Within transition-state theory on optB88-vdW//r²SCAN+rVV10 (no better than guessing on published processes), the initial uptake of (cyclopentadienyl)trimethoxohafnium with no inhibitor on Cu(111) (clean) vs. a-SiO2 (4.1 OH nm⁻²) (gas-phase precursor at a pressure of 10 Pa) (remark: r2SCAN+rVV10 missed its lab check on sticking probabilities; first steps on ideal surfaces, not a film's selectivity; one patch of a glass that a learned potential made; the slab has a lower form; this approach missed its lab check on selectivity) is found to have a log10 of the Cu(111)/SiO2 uptake rate ratio at 250 °C of -6.0.